Crystal & Symmetry & Case & Functional & Remark & Result & experiment \\
\hline
YB6 & Pm-3m & (111) surface, 11.7 Å film & DFT-LDA & - & work function 4.6 eV & YB6 (Pm-3m): work function 2.2 eV (apparent (Richardson) work function, thermionic emission) \\
CoNiSi4 & R-3m, rhombohedral & neutral missing nickel atom, 24 atoms per supercell & r2SCAN meta-GGA & - & D(E) averaged from about 0.4 eV below to about 0.4 eV above E_F 0.220 states/eV per atom & - \\
BiRuO3 & R3c & Sn substituting for Bi, 1 in 6 & DFT (PBEsol) & - & cell parameter a 5.724 Å; c-axis length 12.30 Å; average distance from the impurity site to the 6 nearest atoms 2.289 Å; atomic volume change ΔΩ/Ω_0 -1.299 % & - \\
(0001)-oriented O3Sc2 surface & R-3c, rhombohedral & 4.7 Å slab & DFT (PBE) & - & VBM depth below vacuum 3.9 eV & - \\
HfTa2C3 & Immm & - & DFT (PBE) & - & cell parameter a 3.200 Å; unit cell dimension b 4.530 Å; c-axis length 9.604 Å; volumetric mass density 13.75 g/cm3; mean nearest-neighbour distance 2.253 Å; minimum interatomic distance 2.250 Å & - \\
(100)-oriented ordered PdGe0.5Si0.5 surface & Pmn21, orthorhombic & 3.5 Å slab & DFT (PBEsol) & doubtful: it includes the strain energy of another functional's geometry & surface energy σ 1.4 J/m^2 & - \\
ordered PtGe0.125Si0.875 & Pm, monoclinic & - & PET-OMat-S (machine-learned potential) & - & enthalpy of formation -0.6 eV per atom & - \\
HfZrO4 & C2/m & sheet, 2 layers & rev-vdW-DF2 & doubtful & effective mass of electrons 1.36 m_0 & - \\